{"formula": "Nb10Ge6C", "sg": "P-31m", "xc": "DFT-r2SCAN", "net magnetic moment [μB/atom]": 0.00}
{"formula": "YPd6Ga4 intermetallic", "sg": "P-6m2, hexagonal", "xc": "DFT-r2SCAN", "net magnetic moment [μB/atom]": 0.00}